With hybrid DFT (HSE06), we obtain for Te on P's site next to interstitial H in zinc-blende GaP in F-43m (in its lowest form at each charge) (remark: not checked against measurements) a diagonal component of the isotropic elastic dipole tensor, P11 = P22 = P33 (charge state 0, positive for lattice expansion) of 9.7 eV.